* ordered Mg0.5Cd0.5S [P-4m2, tetragonal], (1 0 0) face: DFT (r2SCAN) surface energy 0.57 J/m²
* monoclinic aluminium niobate [C2/m, monoclinic]: G0W0 with the Bethe-Salpeter equation (from r2SCAN) (remark: estimated for the indirect exciton, with the direct one at 4.91 eV) theoretical optical gap by G0W0 and the Bethe-Salpeter equation 4.69 eV
* Fe3Co7 [P4/mmm], (110) surface: DFT (r2SCAN) surface energy 2.58 J/m²
* LiZn2GaS4 [I-42m, tetragonal], (1 0 1) face: r2SCAN+rVV10 surface energy 0.76 J/m²
* Ba2LaAsO6 [Fm-3m, cubic]: PBEsol, harmonic lowest optical phonon at Γ (negative if imaginary) by PBEsol 33 cm⁻¹, highest phonon at Γ without the LO shift by PBEsol 725 cm⁻¹, lowest phonon among the waves that double the cell (negative if imaginary) by PBEsol 66 cm⁻¹, most imaginary phonon (negative, or 0 if there is none) by PBEsol 0 cm⁻¹, top of the phonon spectrum by PBEsol 725 cm⁻¹, mean phonon frequency by PBEsol 290 cm⁻¹
* Y2Co2O7 [Fd-3m, cubic], (1 0 0) face: DFT (r2SCAN) surface energy 1.90 J/m²
* Ti3Zn2Ga [Cmmm, orthorhombic]: DFT (PBEsol) shear modulus 54 GPa, Young's modulus 142 GPa
* Sn15TaTe16 [R3m, rhombohedral]: r2SCAN+rVV10 volume 31.3 Å³ per atom